[r²SCAN] Zr3MnSb5 in P63/mcm: formation energy per atom = -0.42 eV atom⁻¹
[r²SCAN] Pd3Hf2 in No. 139: formation energy per atom = -0.77 eV atom⁻¹
[HSE] sodium zinc orthosilicate in No. 82: formation energy per atom = -2.22 eV atom⁻¹
[r²SCAN] AlNbTi in No. 194: formation energy per atom = -0.38 eV atom⁻¹
[r²SCAN] ScNaS2 in No. 166: formation energy per atom = -2.02 eV atom⁻¹
[GGA-PBE] FeS16 in No. 81: formation energy per atom = 0.01 eV atom⁻¹
[r²SCAN] Cr2KF6 in No. 225: formation energy per atom = -3.00 eV atom⁻¹
[r²SCAN+rVV10] CuBiBaTe3 in No. 63: formation energy per atom = -0.82 eV atom⁻¹
[r²SCAN+rVV10] MnZn4Te5 in No. 82: formation energy per atom = -0.53 eV atom⁻¹
[GGA-PBE] Cr2VC2 in No. 63: formation energy per atom = -0.20 eV atom⁻¹
[r²SCAN] ReLi2O3 in No. 167: formation energy per atom = -1.86 eV atom⁻¹
[r²SCAN+rVV10] TlCuSe2 in I-42d: formation energy per atom = -0.28 eV atom⁻¹ [expt.: formation enthalpy = -97.91 kJ/mol (298 K, EMF)]